Calculated properties

Compound & Symmetry & Case & Theory & Result \\
\hline
Ru & P63/mmc & N-P pair (interstitial N and P on Ru's site), 96-site supercell, 3.50 Å apart, sharing 1 host neighbour, N beside 6 Ru & DFT (r2SCAN) & change in the relaxation volume on pairing 0.1 Å³; largest displacement of a host atom 0.18 Å; Bader charge of N -1.09 e; shortest N-Ru distance 1.98 Å; Bader charge of P -0.33 e; shortest P-Ru distance 2.52 Å \\
Cu & Fm$\bar{3}$m, #225 & Ir_Cu-H_i pair, 4.00 Å pair in a 108-site cell, 1 host atom common to both first shells, H–Cu coordination number 6 & DFT (r2SCAN) & change in the relaxation volume on pairing -0.1 Å³; largest displacement of a host atom 0.05 Å; Bader charge of Ir -0.69 e; shortest Ir-Cu distance 2.55 Å; displacement of Ir off the lattice site 0.01 Å; Bader charge of H -0.28 e \\
Mo & Im$\bar{3}$m, #229 & Si-F complex (substitutional Si and off-center substitutional F on two Mo sites), 3.28 Å pair in a 108-site cell, parent sites 3.15 Å apart, 2 host atoms common to both first shells, F–Mo coordination number 5 & DFT (r2SCAN) & change in the relaxation volume on pairing 0.0 Å³; largest displacement of a host atom 0.08 Å; Bader charge of Si -0.59 e; shortest Si-Mo distance 2.70 Å; displacement of Si off the lattice site 0.06 Å; Bader charge of F -0.79 e \\